pre-reactive complex for the protonolysis reaction Nb(OH)Cl₄ + H₂O → Nb(OH)₂Cl₃ + HCl in the gas phase, singlet; ωB97M-V//ωB97X-D3(BJ) (remark: not checked against measurements); enthalpy at 298 K with respect to the infinitely separated reactants -71.3 kJ mol⁻¹
a-In–Ga–Zn–O with cation ratio In:Ga:Zn = 1:1:4, Zn atom (bonded to 5 O; 3.80 Å from the defect) at interstitial H (charge -1; as a hydroxyl; nearest metals Zn at 2.5 Å, Zn at 2.5 Å, Zn at 2.5 Å, Zn at 2.8 Å and Ga at 3.2 Å); DFT (r2SCAN) (remark: such values missed their lab check; a learned potential made the glass; it may ionize in a larger cell; metals trap two of the electrons, and in HSE06 such forms are almost never as stable as charge +1); C_Q (e²qQ/h) of ⁶⁷Zn 17.6 MHz; electric-field-gradient (EFG) asymmetry η 0.39
Bi diffusion along the Σ11 [1$\bar{1}$0] symmetric tilt boundary with a (113) boundary plane in fcc Ir; DFT (r2SCAN) (remark: this method missed its lab check); energy change on segregation from the lowest-energy site in bulk Ir (negative if energetically favourable) -0.97 eV
silyl-transfer reaction Nb(CH$_{3}$)$_{3}$Cl$_{2}$ + Si$_{2}$H$_{6}$ → Nb(SiH$_{3}$)(CH$_{3}$)$_{2}$Cl$_{2}$ + SiH$_{3}$CH$_{3}$ in the gas phase; PBE0-D3(BJ)//ωB97X-D3(BJ) (remark: not checked against measurements); heat of reaction ΔH at 298 K -13.0 kJ mol⁻¹
Si2CN4 (Aea2), interstitial Co; hybrid DFT (HSE06) (remark: a lower state may be missing; less sure for a partly filled d or f shell; the host's gap may be too narrow; this method missed its lab check); (2+/+) defect level above the top of the valence band 1.74 eV; (2+/+) defect level below the bottom of the conduction band 4.05 eV; (+/0) defect level above the top of the valence band 3.63 eV; donor ionization energy (+/0) 2.15 eV; acceptor ionization energy (0/−) 3.87 eV; (0/−) defect level below the bottom of the conduction band 1.92 eV
rutile-structured TiO$_{2}$ with Ti-site co-substitution of 1 Y and 1 Sb per 16-f.u. supercell, minimum-energy configuration among those examined, no residual stress, sp. gr. Cm; DFT-LDA (remark: not checked against measurements; the rutile cell can't hold a distortion that may lower it); calculated VBM–CBM gap 1.78 eV
zincblende ZnS (F$\bar{4}$3m), S-on-Zn antisite defect (SZn), charge +1, Cs but nearly C2v symmetry, local vibrational mode: the 2nd highest of 3, an asymmetric S-S-S stretch; DFT (r2SCAN) (remark: may lie within the host's longitudinal optical band); mode frequency (harmonic) 362 1/cm; harmonic vibrational frequency (64-site supercell, single k-point) 363 1/cm; harmonic wavenumber ω for the ³⁴S-labeled defect (³⁴S replacing its own ³²S) 359 1/cm
quartz (SiO$_{2}$) (P3$_{2}$21), Zr-Sn pair (ZrSi–SnSi), charge +1, spin 1/2, about C1 symmetry, nucleus: Si with 4 O at 1.59 to 1.63 Å, 3.71 Å from the atom with the most spin; r²SCAN on HSE06 geometries; Voronoi atomic spin population ρ 0.000 electrons
O vacancy near the interface of SiO$_{2}$ on the polar faces of 4H-SiC, 5.6 Å into the amorphous SiO2 from interface 2, the C face, (000-1), of 4H-SiC against SiO2, total charge 0, reaction: Si-Si + H2O → Si-OH + H-Si; RPBE (remark: one path at one site in one model; an end point may not be fully relaxed; not checked against measurements); relative energy of the initial state (zero: separated neutral site and H$_{2}$O gas molecule) 0.46 eV; ΔE$_{TS}$ vs. neutral site + H$_{2}$O(g) 2.71 eV; E$_{FS}$ relative to neutral site + H$_{2}$O(g) -0.33 eV
the reaction CH3C(CH3)NCCH3* → CH3C(CH2)NCCH3* + H* on Al/Cu-terminated θ-CuAl2(101); harmonic transition-state theory on RPBE//rev-vdW-DF2; log10 of the rate constant of the forward reaction in s⁻¹ at 200 °C 3.9; log10 of the rate constant of the forward reaction in s⁻¹ at 300 °C 5.5; log10 of the rate constant of the forward reaction in s⁻¹ at 400 °C 6.6; log10(k$_{rev}$/s⁻¹) at 300 °C, per site at unit coverages 7.8
amorphous ZrF$_{4}$ (a-ZrF$_{4}$), reaction Zr* + 4 F* + 3 CH3OH(g) → Zr vacancy + ZrF(OCH3)3(g) + 3 HF(g) at a top Zr atom (originally bonded to 6 F), 1.39 nm^2 surface supercell; rev-vdW-DF2//r²SCAN+rVV10 (remark: r2SCAN+rVV10 missed its lab check on which materials etch; one site of one small amorphous model); overall reaction energy per atom removed 3.65 eV
GaAl3P4 (P-43m), Ir on Al's site, an ordered alloy, with the pure elements as reservoirs; hybrid DFT (HSE06) (remark: a hybrid suits this metal reservoir poorly; not checked against measurements); E$_{form}$ (E$_{F}$ at midgap) 2.54 eV; energetically most favorable charge state, Fermi level halfway between VBM and CBM 0.00 e; defect formation energy at the valence band maximum (q = +2) 1.34 eV; defect formation energy at the valence band maximum (q = +1) 1.66 eV; defect formation energy at the valence band maximum (q = 0) 2.54 eV; defect formation energy at the valence band maximum (q = -1) 4.06 eV
alpha-Al$_{2}$O$_{3}$ (R$\bar{3}$c), Sc atom occupying an Al lattice site (ScAl), charge -1, spin 1/2, about C1 symmetry, nucleus: O with 3 Al at 1.81 to 1.95 Å and 1 Sc at 2.19 Å, 2.19 Å from the atom with the most spin, the highest in isotropic coupling's size of 3 such; r²SCAN on HSE06 geometries (remark: in a test radical the isotropic part was over 25% off the all-electron value); isotropic hyperfine interaction with the oxygen-17 nucleus -14.8 MHz; uniaxial hyperfine constant b of the oxygen-17 nucleus (A∥ = a + 2b) -1.35 MHz
bare β-Si3N4(0001), surface N atom (bonded to H and 2 Si; 0.3 Å below the adsorbate-free surface's top heavy atom) beside reacted SiMe2(NMe2)2 (split into C6H17N2Si (on N and Si) and H (on N)), coverage 0.67 per nm²; PBEsol ΔSCF on r²SCAN+rVV10 geometries (remark: its lab check passed, but had no case like this; the surface is metastable, as it has a lower form; other products may be lower); E$_{B}$(N 1s) (adsorbate-free surface E$_{vac}$ = 0, calibrated to one experimental line) 403.70 eV; N 1s relative binding energy (substrate line set to zero) 0.89 eV
reaction AlH(N(CH3)2)* → AlH* + N(CH3)2* on Al/Cu-terminated η2-CuAl(001) (axes b < c < a); rev-vdW-DF2 (remark: this method puts whole depositions too far uphill); energy change of the surface reaction, each species adsorbed on its own 0.31 eV
amorphous HfO2 with 6.7 OH per nm², then modified (added HF: 6.7 per nm²), recoil ejection of H2O from the surface, 0 K, 1.19 nm² cell, one trajectory, 1.017 eV kick of H$_{2}$O as one unit along the outward surface normal, not covalently bound, H outermost; r²SCAN molecular dynamics (remark: may be off, as the trajectory didn't conserve energy well; a learned potential made the glass); H$_{2}$O height at 16.3 fs relative to its initial position 0.52 angstrom; H$_{2}$O height at 34.3 fs relative to its initial position 1.01 angstrom; H$_{2}$O height at 56.8 fs relative to its initial position 1.52 angstrom; H$_{2}$O height at 82.3 fs relative to its initial position 2.01 angstrom; H$_{2}$O height at 112.3 fs relative to its initial position 2.52 angstrom